PBEsol on HSE06 geometries run on ferroelectric orthorhombic hafnium(IV) oxide, O vacancy complexed with an Al atom occupying a Hf lattice site (V_O–Al_Hf), charge +2, spin 1/2, on the O site with 4 Hf at a mean 2.18 Å, about C1 symmetry, nucleus: Al with 6 O at 1.92 to 1.96 Å, part of the defect, 1.93 Å from the atom with the most spin (remark: the electron may be partly the host's own; the isotropic part lacks core polarization) finished: isotropic hyperfine parameter a for ²⁷Al = -21.9 MHz, ²⁷Al anisotropic hyperfine constant b (A∥ = a + 2b) = 0.72 MHz
HSE06-D3(BJ)//r2SCAN+rVV10 run on H-covered Si(111), reaction GeH3SiH3(g) + H* → SiH3* + GeH4(g) (exchange with a surface group; the molecule's Si atom gives one of its own H atoms to the leaving group, and takes the surface's) at a surface Si atom, 1.15 nm² cell (remark: not checked against measurements) finished: activation energy from the adsorbed state = 1.86 eV, transition-state energy relative to the separated reactants = 1.52 eV, reverse barrier height measured from the adsorbed product state = 2.05 eV, overall activation energy (maximum energy increase from any state to any later state, including desorption) = 1.86 eV